| formula | space group | system | functional | result |
|---|---|---|---|---|
| Sb₂Se₂Te | R3̄m | (0001)-plane biaxial strain: -2% | PBE+D2 | calculated direct gap Eg,dir 0.182 eV |
| Nb₃Mo₃Al₂ | R32 | (0001)-plane biaxial strain: -1% | rSCAN | calculated energy band gap 0.0 eV |
| K₂TaBiO₆ | P4/mmm | 4 GPa | PBEsol | lattice constant a 4.049 Å; cell length c 8.102 Å; crystal density 7.051 g/cm^3; average nearest-neighbor distance 2.164 Å; mean distance d_avg of the 6 nearest atoms from the Bi site 2.051 Å |
| L12 Fe₃Ga | - | -2.4% strain along [001], no Poisson relaxation | LDA | net spin moment 1.6 μ_B/atom |